Calculations on SnGe4Si (Imm2) with DFT (LDA) yield a ΘD (elastic) of 357.1 K.